DFT results

r2SCAN ΔSCF gives an O atom (neighbours Ga at 1.81 Å (which has 4 O), In at 2.14 Å (5 O), In at 2.60 Å (6 O); 2.55 Å from the defect) at interstitial H (charge -1; as H on metal; nearest metals Ga at 1.6 Å, In at 2.1 Å, In at 2.7 Å, Zn at 3.3 Å and In at 3.4 Å) in InGaZnO$_{4}$ (amorphous) (remark: not checked against measurements; a learned potential made the glass; usually not the lowest form at this charge; without the cell's charged background, about 0.2 eV higher per unit of positive charge) a ΔE$_{B}$(O 1s) with respect to the pristine-film O average of -0.87 eV.
r2SCAN ΔSCF on r2SCAN+rVV10 geometries gives an O atom (in C4H10AlO4; bonded to C and Al; accepting an H bond from O) of the adsorbed product of the step O-AlMe(OiPr)* + O3 → O-Al(OiPr)(CH2-OOOH)* (earlier: AlMe2(OiPr) monomer binds at O-H and loses Me as CH4) on α-cristobalite SiO$_{2}$(101) slab with single (Q3) silanols at a coverage of 4.9 nm⁻² (coverage 0.61 per nm²) (remark: not checked against measurements; the product may have lower forms) a ΔE$_{B}$(O 1s) relative to gas-phase Al(CH3)2(OiPr) (O bonded to C and Al) of 0.12 eV, an initial-state part of the O 1s shift (relative to O bonded to C and Al in gaseous AlMe2(OiPr)) of 0.75 eV and a final-state (screening) part of the O 1s shift (relative to O bonded to C and Al in gaseous AlMe2(OiPr)) of -0.63 eV.
PBEsol ΔSCF on r2SCAN geometries gives a vacancy of Sr next to interstitial H in tetragonal SrTiO3 (I4/mcm) (charge -1, atom: O with 1 H at 0.97 Å, 2 Ti at 2.11 Å and 2 Sr at 2.78 to 2.80 Å, 1.0 Å from the defect) (remark: such values missed their lab check) an O 1s core-level shift relative to the same site in the perfect crystal of 1.90 eV and a ΔE$_{B}$(O 1s) relative to the perfect-crystal O site average of 1.89 eV.
r2SCAN ΔSCF gives an O atom (neighbours Ga at 1.86 Å (which has 4 O), Zn at 1.99 Å (4 O), Zn at 2.05 Å (4 O), Zn at 2.14 Å (4 O)) in amorphous In-Ga-Zn-O (In:Ga:Zn = 5:1:6) (defect-free, quenched sample 3) (remark: not checked against measurements; a learned potential made the glass) a ΔE$_{B}$(O 1s) with respect to the pristine-film O average of 0.93 eV.
r2SCAN ΔSCF gives an O atom (bonded to 4 Hf at 2.09 to 2.24 Å; 4.1 Å into the monoclinic HfO2(001) from the electrode's outer plane) in a stack of monoclinic HfO2(001) between TiN(111) electrodes (remark: atoms' shifts narrowly missed their lab check; one small model of the interface; the shift's zero is unsure by a few tenths of an eV) an O 1s core-electron binding energy shift (ΔCEBE), zeroed at the mean 3 to 5.5 Å from the metal in the monoclinic HfO$_{2}$(001) layer of 0.34 eV.
r2SCAN ΔSCF gives a vacancy of Sn next to interstitial H in rutile SnO2 (P42/mnm) (charge -3, atom: O with 2 Sn at 1.93 to 1.95 Å, 2.2 Å from the defect) (remark: such values missed their lab check) an O 1s XPS chemical shift relative to the defect-free host of -2.62 eV, an initial-state contribution to the O 1s core-level shift relative to the perfect crystal of -2.67 eV and a final-state contribution to the O 1s core-level shift relative to the perfect crystal of 0.05 eV.
HSE06 ΔSCF on r2SCAN geometries predicts that interstitial N in monoclinic HfO2 (P21/c) (charge -1, on the O site with 3 Hf at 2.04 to 2.14 Å, atom: O with 1 N at 1.51 Å and 3 Hf at 2.20 to 2.30 Å, 1.5 Å from the defect) (remark: such values missed their lab check) has an O 1s core-level shift relative to the same site in the perfect crystal of 1.14 eV and a ΔE$_{B}$(O 1s) relative to the perfect-crystal O site average of 0.88 eV.
PBEsol ΔSCF on r2SCAN+rVV10 geometries gives an O atom (bonded to H and O, and to Si of the surface) of intact adsorbed H2O2 on NiSi(010) (clean surface, Pnma indexing, b = shortest axis) (coverage 0.89 per nm²) (remark: not checked against measurements; the thin slab distorts; the surface is metastable, as it has a lower form; at best metastable, as a reacted form is lower) an O 1s XPS chemical shift with respect to O bonded to H and O in H$_{2}$O$_{2}$ gas, with the work function of the surface before adsorption added of -2.63 eV.
HSE06 ΔSCF gives an O atom (bonded to 2 Zr at 2.03 to 2.09 Å and 1 Hf at 2.23 Å; 2.2 Å from the defect's centre; 2.8 Å into the orthorhombic Hf0.5Zr0.5O2 from the interface) at an O vacancy (charge +2; 1.8 Å into the orthorhombic Hf0.5Zr0.5O2 from the interface) in a stack of orthorhombic Hf$_{0.5}$Zr$_{0.5}$O$_{2}$(100)/amorphous SiO$_{2}$ stack (remark: atoms' shifts narrowly missed their lab check; one small model of the interface; the alloy is an ordered stand-in) a core-level O 1s binding-energy shift (relative to the mean line inside the orthorhombic Hf0.5Zr0.5O2 without the defect) of 0.31 eV.
LAK ΔSCF on r2SCAN geometries gives a random atom in amorphous Ga-Zn-O with Ga:Zn = 2:1 (defect-free) (remark: not checked against measurements; a learned potential made the glass) an O 1s binding energy minus its mean over O atoms in the defect-free film, highest of 16 sites of 0.55 eV, a 1σ spread of the O 1s core-level binding-energy shift over 16 sites of 0.40 eV, a mean O 1s binding-energy shift of the 8 sites coordinated by 2 Ga and 1 Zn, referenced to the mean for O in the defect-free film of -0.14 eV, a mean O 1s binding-energy shift of the 3 sites coordinated by 1 Ga and 2 Zn, referenced to the mean for O in the defect-free film of -0.47 eV, a Zn 2p ⟨ΔE$_{b}$⟩ over 4 sites (zero at the mean Zn binding energy of the film without defects) of -0.05 eV and a XPS binding-energy shift of Zn 2p from the zinc average in the defect-free film (lowest value among 4 sites) of -0.18 eV.
HSE06 ΔSCF predicts that an O atom (bonded to 1 C at 1.20 Å; bonded to the added C; 1.8 Å into the amorphous SiO2 from the interface) at interstitial C (charge 0; 0.8 Å into the amorphous SiO2 from the interface) in a stack of SiO2 on 4H-SiC(11-20) (remark: atoms' shifts narrowly missed their lab check; one small model of the interface; atoms move off their sites) has an O 1s BE shift vs. the same atom without the defect of -0.83 eV.
r2SCAN ΔSCF gives a Mo interstitial defect in alpha-Al$_{2}$O$_{3}$ (#167) (charge 0, atom: O with 4 Al at 1.85 to 2.16 Å and 1 Mo at 2.19 Å, 2.2 Å from the defect) (remark: such values missed their lab check) an O 1s XPS chemical shift relative to the defect-free host of -0.36 eV, an initial-state contribution to the O 1s core-level shift relative to the perfect crystal of 0.06 eV and a final-state contribution to the O 1s core-level shift relative to the perfect crystal of -0.42 eV.
PBEsol ΔSCF on HSE06 geometries gives an O atom (bonded to 3 Al at 1.73 to 1.94 Å; 2.5 Å from the defect's centre; 5.1 Å into the amorphous Al2O3 from the interface) at an O vacancy (charge +2; 5.1 Å into the amorphous Al2O3 from the interface) in a stack of a-Al$_{2}$O$_{3}$ on a-InGaZnO$_{4}$ (remark: atoms' shifts narrowly missed their lab check; one small model of the interface; includes a wider rearrangement of the stack) an O 1s BE shift vs. the same atom without the defect of 0.92 eV, an initial-state part of the defect-induced O 1s BE shift (same atom, with vs. without the defect) of 1.04 eV and an O 1s ΔBE, final-state part (with defect minus without, same atom) of -0.12 eV.
r2SCAN ΔSCF on HSE06 geometries predicts that an O atom (bonded to 3 Hf at 2.03 to 2.16 Å; 5.7 Å into the orthorhombic HfO2 from the interface) in a stack of orthorhombic HfO$_{2}$(100)/amorphous SiO$_{2}$ stack (remark: atoms' shifts narrowly missed their lab check; one small model of the interface) has an O 1s core-level shift (CLS) from the average BE inside the orthorhombic HfO$_{2}$ layer of -0.21 eV.
HSE06 ΔSCF predicts that an O atom (bonded to 3 Al at 1.84 to 1.90 Å; 3.0 Å from the defect's centre; 5.3 Å into the amorphous Al2O3 from the interface at the Ga face (0001) of Al0.25Ga0.75N) at an O vacancy (charge 0; 4.8 Å into the amorphous Al2O3 from the interface at the Ga face (0001) of Al0.25Ga0.75N) in a stack of Al$_{0.25}$Ga$_{0.75}$N(0001) with an overlayer of Al$_{2}$O$_{3}$ (remark: atoms' shifts narrowly missed their lab check; one small model of the interface; the glass has partly ordered; atoms move off their sites) has an E$_{B}$ − ⟨E$_{B}$⟩ for O 1s (average taken inside the amorphous Al$_{2}$O$_{3}$ without the defect) of 0.03 eV.
HSE06 ΔSCF on r2SCAN geometries gives an O atom (neighbours Ga at 1.87 Å (which has 4 O), In at 2.11 Å (5 O), In at 2.22 Å (5 O)) in amorphous In-Ga-Zn-O (In:Ga:Zn = 10:1:1) (defect-free, quenched sample 1) (remark: not checked against measurements; a learned potential made the glass) a ΔE$_{B}$(O 1s) with respect to the pristine-film O average of 0.59 eV.
LAK ΔSCF on r2SCAN geometries predicts that an O atom (neighbours Ga at 1.84 Å (which has 4 O), Ga at 1.87 Å (5 O), Zn at 2.02 Å (4 O)) in amorphous In-Ga-Zn-O (In:Ga:Zn = 1:1:2) (defect-free, quenched sample 4) (remark: not checked against measurements; a learned potential made the glass) has a ΔE$_{B}$(O 1s) with respect to the pristine-film O average of 0.03 eV.
HSE06 ΔSCF on r2SCAN geometries gives interstitial O in MgO (Fm-3m) (charge -2, atom: O with 4 Mg at 1.83 Å and 4 O at 2.31 Å, part of the defect) (remark: such values missed their lab check) an O 1s XPS chemical shift relative to the defect-free host of -4.32 eV.
LAK ΔSCF on r2SCAN geometries predicts that a random atom in amorphous In-Zn-O with In:Zn = 1:3 (defect-free) (remark: not checked against measurements; a learned potential made the glass) has a mean O 1s binding-energy shift of the 11 sites coordinated by 1 In and 3 Zn, referenced to the mean for O in the defect-free film of 0.01 eV, a mean shift in O 1s core-electron binding energy (ΔCEBE) across the 6 sites whose first coordination shell is 4 Zn, measured from the O average in the defect-free film of 0.21 eV, a Zn 2p ⟨ΔE$_{b}$⟩ over 8 sites (zero at the mean Zn binding energy of the film without defects) of -0.05 eV, a XPS binding-energy shift of Zn 2p from the zinc average in the defect-free film (lowest value among 8 sites) of -0.45 eV, a Zn 2p binding energy minus its mean over Zn atoms in the defect-free film, highest of 8 sites of 0.25 eV and a 1σ spread of the Zn 2p core-level binding-energy shift over 8 sites of 0.24 eV.
PBEsol ΔSCF on r2SCAN geometries gives an O atom (bonded to 1 Al at 1.80 Å, 1 W at 2.01 Å and 1 Zr at 2.20 Å; bonded to the added Al; 1.9 Å into the orthorhombic Hf0.5Zr0.5O2 from the electrode's outer plane that the polarization points towards) at Al on Zr's site (3.1 Å into the orthorhombic Hf0.5Zr0.5O2 from the electrode's outer plane that the polarization points towards) in a stack of orthorhombic Hf0.5Zr0.5O2 between W(001) electrodes with 6.0 more O per nm² (remark: atoms' shifts narrowly missed their lab check; one small model of the interface; the stack has a lower, rebuilt form; the shift's zero is unsure by a few tenths of an eV) a core-level O 1s binding-energy shift (relative to the mean line 3 to 5.5 Å from the metal in the orthorhombic Hf0.5Zr0.5O2 without the defect) of -0.44 eV, an initial-state part of the O 1s shift (relative to the mean line 3 to 5.5 Å from the metal in the orthorhombic Hf0.5Zr0.5O2 without the defect) of -0.19 eV and a final-state (screening) part of the O 1s shift (relative to the mean line 3 to 5.5 Å from the metal in the orthorhombic Hf0.5Zr0.5O2 without the defect) of -0.25 eV.